DFT results

amorphous InGaZnO4 with 6.9 OH per nm², Ga atom (bonded to 3 C, and to O of the surface) of intact adsorbed GaEt3, coverage 0.86 per nm² / PBEsol ΔSCF on r2SCAN+rVV10 geometries (remark: not checked against measurements; one small patch, and a learned potential made the glass; the surface is metastable, as it has a lower form) / core-level Ga 2p3/2 binding-energy shift (relative to Ga bonded to 3 C in gaseous GaEt3): -2.03 eV